Computed values

ωB97M-V//ωB97X-D3(BJ) predicts that the gas-phase dissociation W(vinyl)F5⁺ (rearranged) → W(vinyl)F4⁺ + F (remark: not checked against measurements) has a dissociation energy at 0 K of 3.20 eV.
HSE06 gives the copper interstitial (Cu<sub>i</sub>) in magnesium aluminum oxide spinel (remark: a lower state may be missing; less sure for a partly filled d or f shell; a charge may not be stable; the host's gap may be too narrow; this method missed its lab check) a transition level above valence band (+3/+2) of 0.27 eV and a transition level below conduction band (+3/+2) of 6.91 eV.
r2SCAN+rVV10 gives one Rh atom on free-standing pristine monolayer h-BN, at 6% biaxial tension (where it lands) a Bader charge of Rh of 0.14 e, a Hirshfeld moment of Rh of 0.93 μB, a net spin moment of 1 μB, a shortest Rh-N distance of 2.09 Å and a shortest Rh-B distance of 2.21 Å.
ωB97M-V//ωB97X-D3(BJ) gives the gas-phase dissociation Zr(NH2)2(NMe2)2⁺ → Zr(NH2)2(NMe2)⁺ + NMe2 (remark: not checked against measurements) a dissociation energy at 0 K of 2.26 eV.
DD-r2SCAN predicts that interstitial H in beta-Si3N4 in P63/m (net spin 0 μB at charge +1 and 1 μB at charge 0, in a metastable form at charge +1) (remark: a lower electronic state was found; one charge is never the lowest (negative U); one vibration describes it poorly; from an extrapolated curve; such barriers missed their lab check, and real ones can be far lower) has a classical capture barrier from the configuration-coordinate curves (electron capture at charge +1) of 0.01 eV, a Marcus capture barrier (electron capture at charge +1) of 0.03 eV and a Marcus capture barrier (hole capture at charge 0) of 0.01 eV.
LAK on r2SCAN geometries gives an H atom (neighbours Ga at 1.60 Å (which has 3 O), Zn at 2.18 Å (4 O), In at 2.29 Å (5 O); nearest O at 2.44 and 2.63 Å) at an O vacancy holding one H (charge +1; as H on metal; the missing O was bonded to 1 In, 2 Ga and 1 Zn; nearest metals Ga at 1.8 Å, Zn at 2.1 Å, In at 2.3 Å, Ga at 2.3 Å and Ga at 3.4 Å) in amorphous InGaZnO<sub>4</sub> (remark: such values missed their lab check, which had only other elements; a learned potential made the glass) a quadrupole coupling C_Q of ²H of 0.073 MHz and a field-gradient asymmetry η of 0.25.
HSE06 on r2SCAN geometries gives Si3Ge (P-4m2) with As on 12.5% of the Ge sites (1.5×10²¹ cm⁻³) (ordered alloy, periodic array of neutral dopants, at the undoped r2SCAN lattice, no spin-orbit coupling) (remark: this method missed its lab check) an optical effective mass (undoped host with as many electrons in rigid bands) of 0.446 m_e and a unscreened plasma energy (undoped host with as many electrons in rigid bands) of 2.16 eV.
HSE06 predicts that F on O's site in amorphous In-Zn oxide (In:Zn = 1:1) (mean over 3 sites with 1 In + 2 Zn around the defect's anion, Fermi level at the conduction band minimum, against ½F2 and ½O2) (remark: a learned potential made the glass; not checked against measurements; some sites trap no further electrons) has a formation energy (charge +1) of -1.16 eV.
rev-vdW-DF2 gives the reaction Sc(Me-amd)(Cp)* → Sc(Cp)* + Me-amd* on Al/Sc-terminated Al3Sc(111) (Me-amd: N,N'-dimethylacetamidinate) (remark: this method missed its lab check; no saddle, and the path may rise further) an energy of the proposed path's top above the adsorbed reactant of 0.64 eV.
r2SCAN gives vacancy-compensated Er-doped HfO<sub>2</sub> (monoclinic, P21/c) with 6.25% Er on cation sites and 1.56% vacancies on O sites (zero stress, one Hf<sub>30</sub>Er<sub>2</sub>O<sub>63</sub> special quasirandom structure (SQS)) (remark: not checked against measurements; 4f levels left out) a theoretical band gap (counting any defect levels) of 4.28 eV.
HSE06 gives an O vacancy with added N near the interface of monoclinic HfO2(001) on amorphous SiO2 (located in the monoclinic-phase HfO<sub>2</sub>, 0.2 Å off interface #1) (remark: one site in one model; the defect moves or rebonds away from this site; not checked against measurements) a passivation reaction energy (negative if exothermic) exchanging atoms with N2 molecules (Fermi level at mid-gap of monoclinic HfO2) of 2.24 eV and a passivation reaction energy (negative if exothermic) from NH3, releasing 3/2 H2 (Fermi level at mid-gap of monoclinic HfO2) of 3.35 eV.
LDA on r2SCAN+rVV10 geometries gives the SrVO<sub>3</sub>(001)/wz-AlN(0001)/SrVO<sub>3</sub>(001) heterostructure in short circuit with SrO electrode termination at both interfaces (8 cation planes thick, cubic perovskite SrVO3 strained to fit the film, single domain) (remark: not checked against measurements; an electrode reconstructed; an interface reacted; sensitive to spin; a band edge is near the Fermi level in r2SCAN+rVV10, so carriers may spill into the film) an out-of-plane electric field in the film (negative if it opposes the polarization) of -23.7 MV/cm.
HSE06 predicts that the (02-21) twin boundary in corundum Al2O3 (remark: not checked against measurements) has a work of separation of 2.69 J/m².
B3LYP-D4/C-PCM with no outer waters gives the neutral complex [B(OH)<sub>3</sub>] in water (trigonal planar, singlet) a O-H bond length of the most positive H of 0.969 Å, a zero-point energy of 124.5 kJ/mol, a harmonic wavenumber of the symmetric stretch of the bonds to B of 874 cm-1 and a coordination number of B of 3.
r2SCAN+rVV10 predicts that the reaction Si-N + H2O → Si-OH + H-N of one molecule with one Si-N bond in silicon-rich hydrogenated amorphous silicon nitride (SiN:H) with 13% H (modelled as Si52N56H16) (at one 1.75 Å bond picked for a low transition state, with the attacked Si bonded to 3 N and 1 Si, and the leaving N to 1 H and 2 Si at angles of 109° and 123° to the bond) (remark: this method missed its lab check on reaction energies; the glass is a bond-switching model; the attacked bond doesn't fully break) has a reaction energy (from the free gas and the empty glass, negative if favourable) of -1.14 eV.
G0W0 from r2SCAN + r2SCAN relaxation energies predicts that Cd on Ge's site in GeSi3 in P-4m2 (an ordered alloy) (remark: a charge may not be stable; not converged with the cell's size; not checked against measurements) has a transition level above valence band (-1/-2) of 0.80 eV.
rev-vdW-DF2 predicts that the Se interstitial defect inside an unsupported 2H-WSe<sub>2</sub> monolayer with 4% in-plane biaxial tensile strain (remark: such values missed their lab check) has a transition level above valence band (+2/+1) of -0.50 eV, a transition level below conduction band (+2/+1) of 1.59 eV and a transition level relative to the vacuum level (+2/+1) of -5.92 eV.
harmonic transition-state theory on optB88-vdW//rev-vdW-DF2 gives transfer of CH<sub>2</sub>CHCHCH from adsorbed Ru(CH<sub>2</sub>CHCHCH) to the Ru(10-11) surface, leaving a Ru adatom (remark: the same calculation in rev-vdW-DF2 missed its lab check on barriers; the barrier may be too low, as DFT didn't follow the whole path) a log10 of the forward rate constant in s⁻¹ (200 °C) of 5.3, a log10 of the forward rate constant in s⁻¹ (300 °C) of 6.6, a log10 of the forward rate constant in s⁻¹ (400 °C) of 7.5 and a log10 of the backward rate constant in s⁻¹ (300 °C, per site at unit coverages) of 5.2.
PBEsol predicts that Al substituting for Ti in a stack of amorphous SiO<sub>2</sub> sandwiched between TiN(001) electrodes, with 1.7 nm⁻² of excess O (electrode surface layer at interface 1, local coordination 5×N, areal concentration 8.6×10¹³ cm⁻²) (remark: one site in one model; not checked against measurements) has a formation energy at the electrode's Fermi level (against fcc Al and hcp Ti) of 1.95 eV.
r2SCAN predicts that Sc-doped wurtzite GaN with Sc on 66.7% of cation sites (fully relaxed, one Sc<sub>32</sub>Ga<sub>16</sub>N<sub>48</sub> SQS, uniform switching through the layered hexagonal (P6_3/mmc) structure) has a spontaneous polarization (half the charge switched along c) of 42.2 μC/cm².
LAK + Boltzmann transport with a constant mean free path predicts that Heusler Cu<sub>2</sub>TiIn in #225 (crystal structure from r2SCAN) (remark: not checked against measurements) has a transverse orbital magnetoresistance Δρ/ρ (averaged over three axes, with field times mean free path at 100 T nm) of 0.17 %, a transverse orbital magnetoresistance Δρ/ρ (averaged over three axes, with field times mean free path at 1000 T nm) of 9.8 %, a longitudinal orbital magnetoresistance Δρ/ρ (averaged over three axes, with field times mean free path at 100 T nm) of 0.26 % and a longitudinal orbital magnetoresistance Δρ/ρ (averaged over three axes, with field times mean free path at 1000 T nm) of 14 %.
ωB97X-D3(BJ) predicts that the reactant complex of the gas-phase ligand exchange Ti(N(CH3)2)3Cp + AlH3 → TiH(N(CH3)2)2Cp + AlH2(N(CH3)2) (singlet) has an entropy at 298 K and 1 bar relative to the separated reactants of -184.6 J/(mol K) and a total Hirshfeld charge on the first reactant's atoms of 0.35 e.
HSE06 gives a boron atom occupying a silicon lattice site (B<sub>Si</sub>) in sinoite (disilicon dinitride oxide) (lowest-energy configuration for each charge state) (remark: the supercell may bias an open shell's anisotropy; not checked against measurements) a change in formation energy at a hydrostatic volume change of -1.5% (charge +1, Fermi level at the valence band top) of -144 meV, a change in formation energy at a hydrostatic volume change of +1.5% (charge +1, Fermi level at the valence band top) of 140 meV, a change in formation energy at -2% biaxial strain in the (001) plane (charge +1, Fermi level at the valence band top) of -418 meV, a change in formation energy at +2% biaxial strain in the (001) plane (charge +1, Fermi level at the valence band top) of 374 meV, a change in formation energy at -1% strain under uniaxial stress along [100] (charge +1, Fermi level at the valence band top) of -93 meV and a change in formation energy at +1% strain under uniaxial stress along [100] (charge +1, Fermi level at the valence band top) of 87 meV.
r2SCAN-D4//ωB97X-D3(BJ) gives dissociative electron ionization of gaseous SnO(OH)<sub>2</sub> to OH, rearranged SnO(OH)⁺ and 2e⁻ (remark: not checked against measurements) a thermochemical threshold energy at 0 K of 11.77 eV.
rev-vdW-DF2 predicts that the reaction MoCp(CO)2(NO)* → Mo(cyclo[CCHCHCHCH])(CO)2(NO)* + H* on Mo(321) (remark: it probably has a faster way to split) has a C-H distance in the transition state (breaking bond) of 1.51 Å, a magnitude of the transition state's imaginary frequency (rigid slab) of 1156 cm-1, a net Bader charge on the adsorbate in the transition state of -3.80 e and a zero-point correction to the forward barrier of -0.21 eV.
r2SCAN gives an O atom (bonded to 2 In and 1 Ga; 3.70 Å from the defect) at an O vacancy holding one H (charge +1; as H on metal; the missing O was bonded to 2 In and 2 Zn; nearest metals In at 2.0 Å, Zn at 2.2 Å, In at 2.3 Å, Zn at 2.6 Å and In at 3.4 Å) in amorphous In-Ga-Zn oxide (In:Ga:Zn = 4:2:3) (remark: not checked against measurements; a learned potential made the glass; without the cell's charged background, about 0.2 eV higher per unit of positive charge; with the core hole its sign may differ) an initial-state O 1s binding-energy shift (relative to its element's mean in the defect-free film) of -0.31 eV and an initial-state O 1s binding-energy shift (relative to the same atom without the defect) of 0.09 eV.
HSE06 (partly with r2SCAN force constants) + T-matrix and Boltzmann transport gives a vanadium atom occupying a magnesium lattice site in magnesia (charge state 0, 3 unpaired spins, defect concentration 1e20 cm⁻³) (remark: the same calculation in r2SCAN missed its lab check; leaves out scattering by the defect's spin or reorientation) a mean phonon-defect scattering rate from the mass change alone (2 THz) of 0.13 ns⁻¹, a mean phonon-defect scattering rate from the mass change alone (3 THz) of 0.83 ns⁻¹, a mean phonon-defect scattering rate from the mass change alone (4 THz) of 3.9 ns⁻¹, a mean phonon-defect scattering rate from the mass change alone (6 THz) of 79 ns⁻¹, a mean phonon-defect scattering rate from the mass change alone (8 THz) of 45 ns⁻¹ and a mean phonon-defect scattering rate from the mass change alone (12 THz) of 16 ns⁻¹.
LAK on r2SCAN geometries gives a Ga atom (bonded to 4 O; 3.41 Å from the defect) at an O vacancy (charge 0; the missing O was bonded to 1 Ga and 2 Zn; nearest metals Zn at 1.3 Å, Ga at 1.8 Å, Zn at 2.8 Å, Ga at 3.0 Å and Zn at 3.1 Å) in amorphous Ga-Zn mixed oxide with a molar Ga-to-Zn ratio of 2:1 (remark: such values missed their lab check; a learned potential made the glass; includes a lasting rearrangement of the glass) a quadrupole coupling C_Q of ⁷¹Ga of -14.1 MHz.
PBE0-D3(BJ) predicts that the gas-phase reaction Ir(Me-amd)(CO)2 + NH3 → Ir(NH2)(CO)2 + HMe-amd (Me-amd: N,N'-dimethylacetamidinato) (remark: not checked against measurements) has a reaction enthalpy at 298 K of 117.1 kJ/mol and a reaction entropy at 298 K and 1 bar of 26 J/(mol K).
harmonic transition-state theory on r2SCAN+rVV10//rev-vdW-DF2 predicts that the reaction cyclo[CH(SiCl2)CHCHCHCH]* → (Cp)* + SiCl2* on Si-terminated C54-TiSi2(111) (remark: the same calculation in rev-vdW-DF2 missed its lab check on barriers; the surface itself rearranges) has a log10 of the backward rate constant in s⁻¹ (300 °C, per site at unit coverages) of 8.3.
r2SCAN + Boltzmann transport with a constant mean free path gives Ir<sub>4</sub>Si<sub>5</sub> in #11 (crystal structure from r2SCAN, cell edges b, a, c in order of increasing length) (remark: this method missed its lab check; so anisotropic that a polycrystal's value can lie far from the mean) an ordinary weak-field Hall coefficient at 295 K (negative if electron-like) (averaged over directions) of -4.13 ×10⁻¹⁰ m³/C.
PBEsol ΔSCF on r2SCAN+rVV10 geometries predicts that an F atom (bonded to Ir of the surface) of reacted hexafluorobutadiene (split into F (on Ir) and C4F5 (on Ir and O)) on Ir(111) surface with a 1/4 ML (2×2) oxygen overlayer in fcc hollow sites (adsorption density 0.98 nm⁻²) (remark: its lab check passed, but had no case like this; other products may be lower) has a core-level F 1s binding energy (from the Fermi level, calibrated to one measured line) of 682.28 eV.